DFT results

formula	case	functional	remark	result
the reaction cyclo[C(CH3)(NCH3)N(CH3)Si]* → SiN(C(CH3)(NCH3))(CH3)* on Ir(111)	-	RPBE//rev-vdW-DF2	-	activation barrier from the adsorbed reactant 0.52 eV
H$_{2}$* cracking to 2 atomic H* on a Ti$_{5}$Si$_{3}$(0001) slab with an Si/Ti mixed termination	-	optB88-vdW//rev-vdW-DF2	the same calculation in rev-vdW-DF2 missed its lab check; the program warned about an electronic state; the saddle is mainly another motion than the bond's breaking	activation barrier from the adsorbed reactant 0.12 eV; energy of the transition state relative to the gas-phase reactant -0.23 eV
reaction Mo((CH3)3CN)2Cl2* → Mo((CH3)3CN)Cl2* + (CH3)3CN* on Mo(110)	-	r²SCAN+rVV10//rev-vdW-DF2	the same calculation in rev-vdW-DF2 missed its lab check; the barrier may be far too high, as the path may not begin at the reactant's lowest pose; it probably has a faster way to split; further bonds break past the saddle	activation barrier from the adsorbed reactant 0.47 eV; energy of the transition state relative to the gas-phase reactant -5.66 eV
dissociation of adsorbed CH$_{3}$F into adsorbed CH$_{3}$ and F on Mo/N-terminated β-Mo$_{2}$N(001)	-	RPBE//rev-vdW-DF2	-	activation barrier from the adsorbed reactant 0.89 eV; energy of the transition state relative to the gas-phase reactant 0.92 eV
dissociation step *CH$_{3}$C(CH)NCHCHNC(CH)CH$_{3}$ → *CH$_{3}$C(CH)NCHCHN + *CH$_{3}$CCH on the (110) facet of NiAl terminated by both Al and Ni	-	rev-vdW-DF2	this method missed its lab check	activation barrier from the adsorbed reactant 1.33 eV
surface decomposition of CH$_{2}$NH* to CHNH* + H* on the Si termination of TaSi$_{2}$(10-12)	-	rev-vdW-DF2	this method missed its lab check; the surface itself rearranges	activation barrier from the adsorbed reactant 0.82 eV
surface reaction SiHI_ads → SiI_ads + H_ads on C54-type TiSi$_{2}$(131) terminated by both Si and Ti atoms (axis convention a < b < c)	-	RPBE//rev-vdW-DF2	the top lies below the separated reactants or products	activation barrier from the adsorbed reactant 0.36 eV
reaction Ru(dmpd)2* → Ru(CH3C(CH2)CHC(CH2)CH2)(dmpd)* + H* on Ru(10-15)	dmpd: 2,4-dimethylpentadienyl	optB88-vdW//rev-vdW-DF2	the same calculation in rev-vdW-DF2 missed its lab check	activation barrier from the adsorbed reactant 0.71 eV; energy of the transition state relative to the gas-phase reactant -3.72 eV
the reaction MoI3* → MoI2* + I* on Si-terminated tetragonal MoSi2(112)	-	rev-vdW-DF2	this method missed its lab check	activation barrier from the adsorbed reactant 0.01 eV
H$_{2}$O(a) → OH(a) + H(a) on RhAl(110)-Al/Rh	-	r²SCAN+rVV10//rev-vdW-DF2	the same calculation in rev-vdW-DF2 missed its lab check	activation barrier from the adsorbed reactant 0.57 eV; energy of the transition state relative to the gas-phase reactant -0.03 eV
SiI$_{3}$N(C(CH$_{3}$)(NCH(CH$_{3}$)$_{2}$))(CH(CH$_{3}$)$_{2}$)* → iPr-amd* + SiI$_{3}$* on the Ni/Si-terminated NiSi(111) surface	iPr-amd: N,N'-diisopropylacetamidinate	r²SCAN+rVV10//rev-vdW-DF2	the same calculation in rev-vdW-DF2 missed its lab check; a lower, chelated state may have been missed; only an estimate, as no saddle converged	activation barrier from the adsorbed reactant 0.08 eV
the reaction CH2CHCC* → CHCHCC* + H* on Al/Co-terminated CoAl(110)	-	rev-vdW-DF2	this method missed its lab check	activation barrier from the adsorbed reactant 0.20 eV
reaction Rh(CH2CCH2)* → Rh* + CH2CCH2* on Si-terminated MnP-type RhSi(011) (axes b < a < c)	-	optB88-vdW//rev-vdW-DF2	the same calculation in rev-vdW-DF2 missed its lab check; a much lower path may exist	activation barrier from the adsorbed reactant 1.16 eV
CH$_{3}$Cl(a) → CH$_{3}$(a) + Cl(a) on CoSi$_{2}$(110)-Co/Si	-	RPBE//rev-vdW-DF2	-	activation barrier from the adsorbed reactant 1.22 eV; energy of the transition state relative to the gas-phase reactant 1.19 eV
reaction cyclo[C(CHCH$_{3}$)CCHCHCH]* → cyclo[C(CHCH$_{3}$)CCCHCH]* + H* on Si-terminated NiSi$_{2}$(111)	-	optB88-vdW//rev-vdW-DF2	the same calculation in rev-vdW-DF2 missed its lab check	activation barrier from the adsorbed reactant 1.44 eV
bond-breaking step CHCHC* → CCHC* + H* on oxygen-precovered rhodium (111), 7.9 O nm⁻²	surface cell area 1.01 nm²	RPBE//rev-vdW-DF2	the layer rearranges into a higher form than its reference, and a lower one may exist; the search may have missed a lower arrangement of the layer	activation barrier from the adsorbed reactant 1.03 eV; reverse activation barrier from the separately adsorbed products 0.31 eV; energy of the transition state less that on the clean surface, both relative to the gas 2.01 eV
surface decomposition of AlFI* to AlI* + F* on the Al termination of Al$_{3}$Ti(110)	-	RPBE//rev-vdW-DF2	-	activation barrier from the adsorbed reactant 0.54 eV
dissociation of adsorbed RuCl2(CO)3 into adsorbed RuCl2(CO)2 and CO on the Al-terminated RuAl(100) surface	-	RPBE//rev-vdW-DF2	it probably has a faster way to split	activation barrier from the adsorbed reactant 1.06 eV; energy of the transition state relative to the gas-phase reactant -2.18 eV
reaction SiClN(CH3)2* → SiN(CH3)2* + Cl* on Si-terminated ZrSi2(021) (axes c < a < b)	-	r²SCAN+rVV10//rev-vdW-DF2	the same calculation in rev-vdW-DF2 missed its lab check; the barrier may be too low, as DFT didn't follow the whole path	activation barrier from the adsorbed reactant 0.27 eV
the reaction TiF3* → TiF2* + F* on Al-terminated γ-TiAl(110)	-	rev-vdW-DF2	this method missed its lab check	activation barrier from the adsorbed reactant 0.72 eV
the reaction CH2CH* → CH2C* + H* on N/Ti-terminated TiN(100)	-	optB88-vdW//rev-vdW-DF2	the same calculation in rev-vdW-DF2 missed its lab check	activation barrier from the adsorbed reactant 1.28 eV
dissociation step *Co(CH$_{2}$CHCH$_{2}$)(CO)$_{3}$ → *Co(CO)$_{3}$ + *CH$_{2}$CHCH$_{2}$ on the (100) facet of CoSi terminated by both Co and Si	-	optB88-vdW//rev-vdW-DF2	the same calculation in rev-vdW-DF2 missed its lab check	activation barrier from the adsorbed reactant 1.11 eV; energy of the transition state relative to the gas-phase reactant -0.83 eV
reaction Ta(N(CH3)2)4N* → Ta(N(CH3)2)4* + N* on N-terminated ε-TaN(10-11)	-	rev-vdW-DF2	this method missed its lab check; the saddle has no imaginary mode on a rigid slab; the barrier may be too low, as DFT didn't follow the whole path	activation barrier from the adsorbed reactant 1.42 eV
the reaction cyclo[CH2CH2CH2CH2CH2]* → cyclo[CH2CH2CH2CH2CH]* + H* on Ni-terminated δ-Ni2Si(100) (axes b < a < c)	-	rev-vdW-DF2	this method missed its lab check	activation barrier from the adsorbed reactant 0.84 eV; energy of the transition state relative to the gas-phase reactant 0.15 eV
reaction N2* → 2 N* on Hf/N-terminated HfN(100)	-	rev-vdW-DF2	this method missed its lab check; the program warned about an electronic state; a much lower path may exist; an earlier saddle may be higher	activation barrier from the adsorbed reactant 2.60 eV; energy of the transition state relative to the gas-phase reactant 1.91 eV
the reaction HF* → F* + H* on Si-terminated IrSi(011) (axes b < a < c)	-	optB88-vdW//rev-vdW-DF2	the same calculation in rev-vdW-DF2 missed its lab check	activation barrier from the adsorbed reactant 0.22 eV; energy of the transition state relative to the gas-phase reactant -0.11 eV
dissociation of adsorbed Al(C$_{2}$H$_{5}$)(CH$_{3}$) into adsorbed Al(CH$_{3}$) and C$_{2}$H$_{5}$ on the Al-terminated Al$_{3}$Ta(110) surface	-	optB88-vdW//rev-vdW-DF2	the same calculation in rev-vdW-DF2 missed its lab check; the top lies below the separated reactants or products	activation barrier from the adsorbed reactant 0.10 eV
the reaction SiHN(CH3)2* → N(CH3)2* + SiH* on Si-terminated HfSi(210) (axes b < c < a)	-	RPBE//rev-vdW-DF2	-	activation barrier from the adsorbed reactant 0.92 eV
splitting of chemisorbed SiCl$_{2}$I$_{2}$ into adsorbed SiClI$_{2}$ and a chlorine adatom on Si-terminated WSi$_{2}$(112) with the tetragonal structure	-	r²SCAN+rVV10//rev-vdW-DF2	the same calculation in rev-vdW-DF2 missed its lab check; an adsorbate has partly split; further bonds break past the saddle	activation barrier from the adsorbed reactant 0.98 eV
the reaction SiF2CH3* → SiFCH3* + F* on Ru/Si-terminated CsCl-type RuSi(110)	-	rev-vdW-DF2	this method missed its lab check	activation barrier from the adsorbed reactant 0.76 eV
the reaction CF* → C* + F* on Cu(111)	-	r²SCAN+rVV10//rev-vdW-DF2	the same calculation in rev-vdW-DF2 missed its lab check	activation barrier from the adsorbed reactant 1.66 eV
reaction Cu(acac)2* → Cu(acac)* + acac* on Al-terminated θ-CuAl2(001) precovered with 5.5 CH3 per nm²	1.83 nm² cell, acac: acetylacetonate	RPBE//rev-vdW-DF2	a bond is so stretched that an adsorbate may be little more than its pieces; the layer rearranges into a higher form than its reference, and a lower one may exist; the saddle has no imaginary mode on a rigid slab; the surface itself rearranges; the reactant is unbound in this method, so this means little	activation barrier from the adsorbed reactant 0.48 eV